With LDA, we obtain for TiO2:Gd,F (rutile, 1 Gd_Ti + 1 F_O in 8 f.u.) (space group P1, lowest-energy configuration sampled, fully relaxed at zero pressure, a ≤ b in the parent rutile frame) (remark: the same calculation in r2SCAN+rVV10 missed its lab check; the cell is polar, so this may be a frozen ferroelectric's response; undoped rutile TiO2 comes out much too soft) a frequency of the soft mode polarized along c of 131 cm⁻¹, a relative weight of the soft mode in the phonon part of the permittivity (E ∥ b) of 0.18 and a soft-mode fraction of the ionic dielectric constant along c of 0.12.
Calculations on Sc-doped SrHfO3 perovskite with 1 Sc on Hf sites and 1 interstitial hydrogen per 8 f.u. (stress-free P1 cell, most stable ordering found, pseudocubic frame with a ≤ b ≤ c) with LDA (remark: the same calculation in r2SCAN+rVV10 missed its lab check) yield a frequency of the soft mode polarized along c of 212 cm⁻¹.